{"formula": "amorphous Al2O3 on amorphous In3GaZn2O8", "case": "added F atom (bonded to 2 Al at 1.80 to 1.97 Å with an angle of 103°; 5.1 Å into the amorphous Al2O3 from the interface) at an O vacancy with added F (charge +1; 5.1 Å into the amorphous Al2O3 from the interface) in a stack", "xc": "HSE06 ΔSCF", "remark": "atoms' shifts narrowly missed their lab check; one small model of the interface", "core-level F 1s binding energy (on a scale that puts the mean O 1s line of the amorphous Al2O3 at 531 eV, calibrated to one measured line of each element) [eV]": 687.17}
{"formula": "additional N atom in a-TiSi", "case": "in one cell, at the most stable site, with nearby atoms Si 1.86, Ti 2.00, Ti 2.09, Ti 2.14, Ti 2.17, Ti 2.45 Å away, without zero-point energy", "xc": "PBEsol on rescaled r²SCAN geometries", "remark": "not checked against measurements; a learned potential made the glass", "dissolution energy per atom from gaseous N2 at the most stable site [eV]": -2.18}
{"formula": "diamond cubic silicon", "case": "tellurium–hydrogen complex (Te_Si–H_i), in its lowest form at each charge", "xc": "DD-r²SCAN", "trace of the relaxation volume tensor for q = +1, EF at the VBM [Å³]": 16.3, "relaxation volume ΔV_rel of the +1 charge state, Fermi energy at the conduction band edge [Å³]": 13.5, "rate of change of the formation energy with equibiaxial tensile strain in (001), charge +1, Fermi level at the top of the valence band [meV/%]": -127, "strain derivative of the defect formation energy for uniaxial stress along [110] (tensile strain positive), charge state +1, EF at the VBM, minimum over defect orientations [meV/%]": -71, "max. dE_f/dε over orientations (uniaxial stress ∥ [110], tensile ε > 0, q = +1, EF = E_VBM) [meV/%]": -48}
{"formula": "m-hafnium oxide", "case": "niobium–yttrium complex (NbHf–YHf), charge +1, spin 1/2, about C1 symmetry, nucleus: Hf with 7 O at 2.03 to 2.29 Å, 2.14 Å from the atom with the most spin", "xc": "DFT-HSE06", "remark": "the isotropic part lacks core polarization", "¹⁷⁷Hf isotropic hyperfine parameter a_iso [MHz]": -17.9, "¹⁷⁷Hf anisotropic hyperfine parameter b (A∥ = a + 2b) [MHz]": -0.80}
{"formula": "Al3Sc (L12, Cu3Au structure type), Σ5 (310)[001] symmetric tilt GB, Mo on Al site", "case": "one solute atom per 1.06 nm²", "xc": "DFT-PBEsol", "remark": "not checked against measurements", "Rice-Wang change in cleavage work per impurity atom (negative when embrittling), impurity left in place on cleavage [eV]": 1.05}
{"formula": "solid Lu(diglyme)(hfac)3", "case": "molecular crystal, space group Pna21, 4 formula units per primitive cell, hypothetical packing copied from the Tb analogue", "xc": "rev-vdW-DF2", "remark": "this method missed its lab check on differences between like compounds; this functional's sublimation energies depend on the pseudopotentials", "static sublimation energy without vibrational contributions [kJ/mol]": 143.9, "sublimation enthalpy at 298 K, estimated as the static lattice energy magnitude minus 2RT [kJ/mol]": 139.0, "E(unrelaxed isolated molecule) − E(crystal per molecule) [kJ/mol]": 154.7, "negative of the monomer deformation energy in the crystal (−E_def) [kJ/mol]": -10.8}
{"formula": "a-InGaZnO4 (6.9 OH/nm²)", "case": "band of the bend of OH bonded to Ga (the lower in wavenumber of 2 such; one mode per cell) at the reacting site after the step O-H* + AlMe3 → O-AlMe2* + CH4, 1.2 nm² cell", "xc": "DFT-PBEsol", "remark": "not checked against measurements; one small patch, and a learned potential made the glass; the product may have lower forms", "IR band intensity per simulation cell (electric field along the surface normal) [km/mol]": 22}
{"formula": "zincblende gallium phosphide", "sg": "F-43m", "case": "magnesium–zinc complex (MgGa–ZnGa), charge -1, spin 1/2, about Cs symmetry, nucleus: P with 2 Ga at 2.32 Å, 1 Zn at 2.36 Å and 1 Mg at 2.52 Å, with the most spin", "xc": "DD-PBE0 on HSE06 geometries", "remark": "probably depends on the cell's size; the isotropic part lacks core polarization", "³¹P Fermi contact hyperfine constant [MHz]": 40.1, "axial hyperfine parameter b of phosphorus-31 (with A∥ = a + 2b) [MHz]": 92.3}
{"formula": "product complex of the gas-phase ligand exchange Ti(CH3)2Cp2 + BH3 → TiH(CH3)Cp2 + BH2CH3", "case": "singlet", "xc": "ωB97X-D3(BJ)", "entropy minus the summed entropies of the isolated reactants, all at 1 bar and 298 K [J/(mol K)]": -164.7, "Ti···B separation in the additional bonding contact between the reactants [angstrom]": 2.40, "order of the additional titanium-boron bond between the two reacting species from Mayer analysis": 0.48, "Ti···H separation in the additional bonding contact between the reactants [angstrom]": 1.87, "order of the additional titanium-hydrogen bond between the two reacting species from Mayer analysis": 0.35, "q_Hirshfeld (first reactant fragment) [e]": 0.21}
{"formula": "short-circuited stack of SrO-terminated SrRuO3(001) bottom electrode, tetragonal P4mm BaTiO3 (001) film and Al(001) top electrode", "case": "17 cation planes thick, ending in TiO2, cubic perovskite SrRuO3 and fcc Al strained to fit the film, abrupt single-domain model, polarized away from the top interface", "xc": "spin-polarized r²SCAN+rVV10 on geometries relaxed without spin", "remark": "the same calculation in HSE06 missed its lab check; an electrode reconstructed; sensitive to spin; carriers spilled into the film in r2SCAN+rVV10, so barriers and fields reflect a pinned band edge, not the interface", "conduction-band offset from the electrode Fermi level (P away from the interface) [eV]": -0.26, "n-type Schottky barrier with polarisation pointing towards the interface [eV]": 0.04, "p-type Schottky barrier with polarisation pointing away from the interface [eV]": 2.49, "p-type SBH (polarization into the interface) [eV]": 2.19}
{"formula": "bare β-Ga2O3 (010) surface", "case": "surface O atom (bonded to Ga, and to Si of the adsorbate; 0.3 Å above the adsorbate-free surface's top heavy atom) beside reacted SiHCl3 (split into Cl2HSi (on Ga and O) and Cl (on Ga)), coverage 0.73 per nm²", "xc": "HSE06 ΔSCF on r²SCAN+rVV10 geometries", "remark": "its lab check passed, but had no case like this; the surface is metastable, as it has a lower form; other products may be lower", "O 1s core ionization energy (relative to the vacuum level of the surface with no adsorbate, calibrated using one experimental peak) [eV]": 537.98, "EB(O 1s) − EB(substrate O 1s) [eV]": 1.68}
{"formula": "Mo diffusion along the coincidence interface of Ru(0001) with O-terminated α-quartz SiO2(0001)", "case": "matched at 13:4 surface cells, rotated by 13.9°, SiO2 strained by -0.9% and -0.9%", "xc": "DFT-r2SCAN", "remark": "this method missed its lab check; an idealized interface; a lower path may exist", "activation energy for diffusion along [2-1-10] (including any defect formation energy) [eV]": 3.37, "activation energy for diffusion along [01-10] (including any defect formation energy) [eV]": 3.37}
{"formula": "indium zinc oxide (amorphous, 1 In per 1 Zn)", "case": "O atom (bonded to 2 In and 2 Zn; 3.84 Å from the defect) (the higher in coupling of 2 such) at an O vacancy holding two H (charge +2; as one H on metal and a hydroxyl; the missing O was bonded to 3 In; nearest metals In at 1.9 Å, In at 2.3 Å, In at 2.7 Å, Zn at 3.3 Å and Zn at 3.4 Å)", "xc": "DFT-r2SCAN", "remark": "such values missed their lab check; a learned potential made the glass; includes a lasting rearrangement of the glass", "C_Q (e²qQ/h) of ¹⁷O [MHz]": 2.93, "quadrupolar asymmetry": 0.60}
{"formula": "CH2C(O)CHC(CH2)O* on Al/Ru-terminated RuAl(110)", "xc": "rev-vdW-DF2", "closest C(ads)–Ru(surf) contact [angstrom]": 2.13, "closest O(ads)–Al(surf) contact [angstrom]": 1.92, "closest O(ads)–Ru(surf) contact [angstrom]": 2.27, "length of the longest C-C bond within the adsorbed species [angstrom]": 1.47, "max. C-O bond length (adsorbate) [angstrom]": 1.38}
{"formula": "ligand-exchange intermediate for NiCl2(g) + SiH2Cl2(g) → NiHCl(g) + SiHCl3(g)", "case": "triplet, with both the old and the new bonds", "xc": "r²SCAN-D4//ωB97X-D3(BJ) (ωB97X-V for some structures)", "remark": "not checked against measurements", "relative enthalpy ΔH at 298 K (isolated reactants taken as zero) [kJ/mol]": 9.2}
{"formula": "otherwise clean Si(001)-2×1, with its top layer of Ge", "case": "reaction SiHCl2* → SiCl2* + H* (decomposition of an adsorbed fragment; the group's H moves to a surface Ge atom that is two bonds from its site) at the two atoms of one dimer (Ge-SiHCl2 and Ge-H), 2.36 nm² cell", "xc": "transition-state theory on r²SCAN+rVV10", "remark": "this method missed its lab check on barriers; a bare dimer is flat rather than buckled in some state; a lower path may exist; a spin crossing wasn't calculated; its electronic state is in doubt; the reference surface relaxed to a lower form", "base-10 logarithm of the barrier-crossing rate constant in s⁻¹ at 400 °C": 4.5, "base-10 logarithm of the barrier-crossing rate constant in s⁻¹ at 600 °C": 6.5, "base-10 logarithm of the barrier-crossing rate constant in s⁻¹ at 800 °C": 7.8, "base-10 logarithm of the barrier-crossing rate constant in s⁻¹ at 1000 °C": 8.7}